Simulation summary

With PBE, we obtain for a NiCoAl(110) slab (F$\bar{4}$3m, #216) (film thickness 9.7 Å) a ⟨d$_{NN}$⟩ of 2.325 angstrom, a vertical distance between the film's topmost and bottommost nuclei of 8.033 angstrom and a shortest interatomic contact of 2.275 angstrom.